Q: What does DFT-PBEsol give for CdZnTe2 (space group I-42d, tetragonal) (remark: doubtful)?
A: The mean electronic dielectric constant ε_∞ is 9.089 and the zero-frequency electronic refractive index (directional average) is 3.015.

Q: What does DFT (r2SCAN) give for Mg2SiO4 (space group Fd-3m)?
A: The mean electronic dielectric constant ε_∞ is 2.901, the zero-frequency electronic refractive index (directional average) is 1.703 and the Δn (n_e − n_o) is 0.000.
Measurements on Mg2SiO4 (forsterite) find a refractive index of 1.67 (at 589 nm, single value for birefringent crystal). Measurements on Mg2SiO4 (forsterite, Pnma) find a size of the birefringence of 0.035 (at 589 nm).

Q: What does r2SCAN+D4 give for monoclinic Ga2S3 (space group Cc) (+1.2% biaxial strain in the (001) plane)?
A: The mean electronic dielectric constant ε_∞ is 5.386 and the zero-frequency electronic refractive index (directional average) is 2.321.
Experimentally, unstrained Ga2S3 (γ, F-43m) has an electronic permittivity of 5.8 (298 K, infrared reflectivity).

Q: What does DFT-PBEsol give for BaSr3Sb2O (space group I4mm) (remark: doubtful)?
A: The mean electronic dielectric constant ε_∞ is 9.072 and the zero-frequency electronic refractive index (directional average) is 3.012.

Task: estimate the EV93 result for RbH2I (space group Pmmn, orthorhombic).
Answer: mean electronic dielectric constant ε_∞ 2.328 and zero-frequency electronic refractive index (directional average) 1.526

Q: What does DFT-PBEsol give for BaSrSn2S4 (space group P2/m) (remark: doubtful)?
A: The mean electronic dielectric constant ε_∞ is 8.414 and the zero-frequency electronic refractive index (directional average) is 2.901.

Task: estimate the r2SCAN+D3(BJ)-ATM result for SnSi2O6 (space group C2).
Answer: mean electronic dielectric constant ε_∞ 2.689 and zero-frequency electronic refractive index (directional average) 1.640

Q: What does DFT-PBEsol give for NaIBr2 (space group C2/m, monoclinic) (remark: doubtful)?
A: The mean electronic dielectric constant ε_∞ is 3.905 and the zero-frequency electronic refractive index (directional average) is 1.976.

Q: What does DFT (r2SCAN) give for Zr3N4 (space group C2/m, monoclinic) (remark: doubtful)?
A: The mean electronic dielectric constant ε_∞ is 9.195 and the zero-frequency electronic refractive index (directional average) is 3.032.
Experimentally, Zr3N4 (phase not stated) has a refractive index of 3.2.

Q: What does DFT-PBEsol give for K5PS (space group P4/mmm) (remark: doubtful)?
A: The mean electronic dielectric constant ε_∞ is 5.288 and the zero-frequency electronic refractive index (directional average) is 2.300.

Task: estimate the DFT-PBEsol result for Ca2In2I5Cl (space group Amm2, orthorhombic).
Answer: mean electronic dielectric constant ε_∞ 5.179 and zero-frequency electronic refractive index (directional average) 2.276

Q: What does AK13 give for Mg3ZnS4 (space group I-42m, tetragonal)?
A: The mean electronic dielectric constant ε_∞ is 3.534, the zero-frequency electronic refractive index (directional average) is 1.880 and the Δn (n_e − n_o) is 0.001.

Q: What does DFT (r2SCAN) give for AlGaP2 (space group Pmn2_1, orthorhombic)?
A: The mean electronic dielectric constant ε_∞ is 7.995 and the zero-frequency electronic refractive index (directional average) is 2.828.

Q: What does DFT-PBEsol give for LiCuGa2Se4 (space group I-4) (remark: doubtful)?
A: The mean electronic dielectric constant ε_∞ is 8.436 and the zero-frequency electronic refractive index (directional average) is 2.905.

Task: estimate the DFT (r2SCAN) result for KAgO2 (space group Cmcm).
Answer: mean electronic dielectric constant ε_∞ 3.937 and zero-frequency electronic refractive index (directional average) 1.984

Task: estimate the DFT-PBEsol result for CaHgF4 (space group P4/nmm, tetragonal) ((2+2) SL).
Answer: mean electronic dielectric constant ε_∞ 2.969, lattice thermal conductivity at room temperature, averaged over x, y and z 2.239 W/(m K), κ_ph(300 K) perpendicular to the c axis 2.489 W/(m K), phonon thermal conductivity along the c-axis at room temperature 1.740 W/(m K), mean phonon thermal conductivity κ_ph at room temperature, excluding phonon-isotope scattering 2.241 W/(m K) and zero-frequency electronic refractive index (directional average) 1.723

Task: estimate the DFT (r2SCAN) result for PbB2Se3S (space group C2, monoclinic).
Answer: mean electronic dielectric constant ε_∞ 8.166 and zero-frequency electronic refractive index (directional average) 2.858

Q: What does DFT (r2SCAN) give for MgZnPtO4 (space group Imma, orthorhombic)?
A: The mean electronic dielectric constant ε_∞ is 4.882 and the zero-frequency electronic refractive index (directional average) is 2.209.

Task: estimate the DFT-PBEsol result for InGaAlP3 (space group Cmc2_1, orthorhombic) (remark: doubtful).
Answer: mean electronic dielectric constant ε_∞ 9.840, lattice thermal conductivity at room temperature, averaged over x, y and z 28.29 W/(m K), mean phonon thermal conductivity κ_ph at room temperature, excluding phonon-isotope scattering 28.50 W/(m K) and zero-frequency electronic refractive index (directional average) 3.137

Q: What does DFT-PBEsol give for Na2In2OSe3 (space group C2, monoclinic) (remark: doubtful)?
A: The mean electronic dielectric constant ε_∞ is 5.503 and the zero-frequency electronic refractive index (directional average) is 2.346.

Q: What does r2SCAN+D3(BJ)-ATM give for Ca2Sn3O8 (space group C2/m)?
A: The mean electronic dielectric constant ε_∞ is 3.442 and the zero-frequency electronic refractive index (directional average) is 1.855.

Q: What does AK13 give for ilmenite-type CaPbO3?
A: The mean electronic dielectric constant ε_∞ is 4.203, the zero-frequency electronic refractive index (directional average) is 2.050 and the Δn (n_e − n_o) is -0.205.

Task: estimate the DFT (LDA) result for Cs3RbS2 (space group P-4m2, tetragonal).
Answer: mean electronic dielectric constant ε_∞ 3.569, zero-frequency electronic refractive index (directional average) 1.889 and Δn (n_e − n_o) 0.000

Task: estimate the r2SCAN+D3(BJ) result for CsK3H4O4 (space group P1, triclinic).
Answer: mean electronic dielectric constant ε_∞ 2.475 and zero-frequency electronic refractive index (directional average) 1.573